DFT results

Crystal & Theory & Remark & per-atom formation energy [eV per atom] \\
\hline
non-crystalline S40Ge32As14Ga14 & r²SCAN+D3 & a learned potential made the glass & -0.253 \\
amorphous Ge34Ga15As11S40 & r²SCAN+D3 & a learned potential made the glass & -0.241 \\
non-crystalline Ta0.45Si0.35Mg0.2O1.01N0.68 & DFT-r2SCAN & a learned potential made the glass & -2.099 \\
amorphous Ge26Te74 & r²SCAN+D3 & a learned potential made the glass & 0.0663 \\